DFT results

Calculations on the (11-20) surface of VTa2NbC4 (vanadium tantalum niobium carbide) (space group R3m) (slab thickness = 4.6 Å) with HSE06 (remark: doubtful: it includes the strain energy of another functional's geometry) yield a surface energy of 3.53 J/m².